crystal & space group & system & functional & remark & result & lab value \\
\hline
sigma-Ni2P2O7 & P21/c & (010) surface, 9.8 Å film & HISS & not the ground state & net magnetic moment 0.4 μB per atom & - \\
La3MnAlS7 & #173 & - & PBEsol & not the ground state & largest spin moment on one atom 4.176 μB & - \\
Fe2GeSi & #123 & antimony at the silicon position (Sb_Si), 1 in 8 & PBEsol & - & substitution energy 2.9 eV & - \\
Zr6CuAs2 & - & (10-10) film, about 13 Å thick (on the ordered crystal's own axes) & PBEsol & - & density of states within about 0.2 eV of the Fermi level 1.037 states/eV per atom & - \\
NbRh(100) surface & #51 & 13.6 Å film & HSE06 & - & work function 4.3 eV & - \\
4H-SiC & - & selenium at the silicon position (Se_Si) (site 2 of 2), 1 in 16 & PBEsol & - & substitution energy 6.0 eV & - \\
Zn3Sb2(100) surface & #2 & 4.2 Å film & PBEsol & - & surface energy 0.4 J/m² & - \\
W3MoS3Se5 & #156 & chlorine at the selenium position (Cl_Se) (site 1 of 5), 1 in 15 & LDA & - & calculated widest gap near the Fermi level 0.547 eV; calculated gap between filled and empty levels 0.000 eV & - \\
Sr3Ir4Ga4 & #121 & tin at the gallium position (Sn_Ga), 1 in 12 & HSE06 & - & substitution energy 0.2 eV & - \\
YLuSc2O6 & #146 & neutral lutetium vacancy (V_Lu), 40-atom cell & DD-PBE0 & - & calculated widest gap near the Fermi level 4.050 eV; calculated gap between filled and empty levels 2.552 eV; net spin moment of the cell 3 μB; largest spin moment on one atom 0.741 μB & - \\
LiInI4O12 & - & germanium at the iodine position (Ge_I) (site 2 of 2) in a sheet, 1 in 8 & HSE06 & - & calculated widest gap near the Fermi level 2.263 eV; calculated gap between filled and empty levels 2.071 eV; net spin moment of the cell 1 μB; largest spin moment on one atom 0.438 μB & - \\
Cr(111) surface & #223 & 4.2 Å film & r2SCAN & doubtful & work function 3.4 eV & Cr (Im-3m): work function 4.4 eV (Richardson-Dushman fit, thermionic emission) \\
V3C & #62 & - & LDA & - & density of states within about 0.4 eV of the Fermi level 0.828 states/eV per atom & - \\
CaYPd4Al2 & P-6m2 & (11-20) surface, 6.5 Å film & r2SCAN+D3(BJ) & - & density of states within about 0.2 eV of the Fermi level 0.489 states/eV per atom & - \\
Sr2MgBiP & #36 & - & LDA & doubtful: it includes the strain energy of another functional's geometry & formation energy -1.0 eV per atom & - \\
Mg2V3O8 & #12 & - & PBEsol & - & net magnetic moment 0.1 μB per atom & - \\
AgCu9 & P4/mmm & (110) surface, 3.7 Å film & PBEsol & - & work function 4.7 eV & - \\
GdP5(001) surface & #11 & 10.4 Å film & HSE06 & doubtful: the cell's symmetry or starting geometry may have kept it from a lower structure & calculated band gap 0.0 eV & - \\
VSeSH & #6 & - & HSE06+D3(BJ) & - & calculated band gap 1.4 eV & - \\
Ga2PAs & #6 & selenium at the phosphorus position (Se_P) (site 1 of 4), 1 in 8 & PBEsol & doubtful & substitution energy 0.5 eV & - \\
ZrSn2S2Se4 & #12 & - & rVV10 & - & bulk modulus 33 GPa & - \\
BaCu2HfSe4(100) surface & #23 & 12.6 Å film & r2SCAN & - & electron affinity 3.8 eV & - \\
monoclinic ZrO2(110) surface & - & 7.3 Å film & HSE06 & - & mean distance to the nearest neighbour 2.014 Å; distance between the film's outermost nuclei 5.668 Å; shortest distance between two atoms 1.932 Å & - \\
Be2Cu4Sn2PS7 & #46 & middle pair & TM & doubtful: it includes the strain energy of another functional's geometry & interaction energy of the pair (negative for attraction) -0.142 eV & - \\